DFT results

Ni3 Ti2 (space group #12) | PET-OMat-S (machine-learned potential) | average volume per atom 13 Å³ per atom
Na2TlBiI6 (space group R3), neutral Na vacancy (site 2 of 2), 30-atom cell, from the pure elements | PET-OMat-S (machine-learned potential) | formation enthalpy 2.7 eV
Ca2 Ir3 Rh1 Sn4 (space group #115), V_Ir⁰ (4-fold site), supercell size: 30 atoms, reference: pure elements | SG4 (remark: doubtful: it includes the strain energy of another functional's geometry) | formation enthalpy 0.6 eV
Co5 Cu1 Pt6 (space group #65), (010) facet, film 5.7 angstroms in thickness | GGA-PBEsol | electronic DOS in a window of about ±0.2 eV centered on the Fermi energy 1.542 states/eV per atom | near-EF spin polarization -61.64 % | maximum spin magnetic moment on a single atom 2.095 Bohr magnetons
Li4Ca2MgSi2N6 (space group C2/m), In substituting for Si, 1 in 4 | rMS-RPBEl (remark: doubtful: it includes the strain energy of another functional's geometry) | energy of substitution 6.0 eV
Cu4 Pt7 (space group #2) | rMS-RPBEl (remark: doubtful: it includes the strain energy of another functional's geometry) | E_form -0.1 eV per atom
Cd2 S2 Se3 Zn3 (space group #44), (100) facet, film 4.0 angstroms in thickness | r²SCAN+SOC (remark: doubtful: it includes the strain energy of another functional's geometry) | surface energy σ 0.3 J/m²
GaB3N3P (space group P3m1), (11-20) surface, 4.3 Å film | GGA-PBEsol | surface energy σ 0.8 J/m²